First-principles data

* trigonal ordered GaSe0.5S0.5 [P3m1], atomically thin sheet, 1 layer: GLLB-SC m_h* (harmonic average over directions) 3.018 m0
* YAl5N6 [P2/m]: mBJ m_h* (harmonic average over directions) 0.624 m0
* orthorhombic PbSe [Cmcm], atomically thin sheet, 2 layers: GLLB-SC (remark: doubtful) m_h* (harmonic average over directions) 0.178 m0
* orthorhombic AlIn2Sc2N5 [Imm2]: AM05 m_h* (harmonic average over directions) 0.472 m0
* rhombohedral ordered In0.5Ga0.5S [R3m], atomically thin sheet, 1 layer: SCAN m_h* (harmonic average over directions) 3.375 m0
* rhombohedral Bi2Se3: PBEsol+D3(BJ) m_h* (harmonic average over directions) 0.225 m0; vs measured: hole mass = 0.125 m_e
* cubic PbZrSrBaO6 [F-43m]: PBEsol (remark: doubtful) m_h* (harmonic average over directions) 1.226 m0
* orthorhombic AlIn2P2Sb [Imm2]: PBEsol m_h* (harmonic average over directions) 0.101 m0, VRH shear modulus G 30.53 GPa, E_VRH 78.70 GPa, Poisson's ratio (Voigt–Reuss–Hill average) 0.289, empirically predicted hardness H_V 4.610 GPa
* orthorhombic ordered Hf0.25Ti0.75O2 [Amm2]: PBE m_h* (harmonic average over directions) 1.521 m0
* rhombohedral PbMgSSe [R3m]: PBE m_h* (harmonic average over directions) 0.298 m0, VRH shear modulus G 29.81 GPa, E_VRH 76.08 GPa, single-crystal elastic constant C11 90.78 GPa, single-crystal elastic constant C12 37.13 GPa
* trigonal ZrSSe [P3m1], atomically thin sheet, 2 layers: PBE+D3(BJ) m_h* (harmonic average over directions) 0.211 m0
* monoclinic ordered W0.5Mo0.5Te2 [C2/m]: PBEsol (remark: doubtful) m_h* (harmonic average over directions) 1.396 m0
* rhombohedral BiSbSe2Te [R3m]: TPSS m_h* (harmonic average over directions) 0.133 m0
* monoclinic ordered Cd0.8Zn0.2S [Cm]: PBEsol m_h* (harmonic average over directions) 0.310 m0
* triclinic ZrHf2Si3O12 [P1]: PBEsol m_h* (harmonic average over directions) 2.457 m0, enthalpy of mixing ΔH_mix from the P2 end members HfSiO4 and ZrSiO4 -0.592 meV atom⁻¹
* orthorhombic ordered GaP0.8Sb0.2 [Imm2]: PBEsol m_h* (harmonic average over directions) 0.277 m0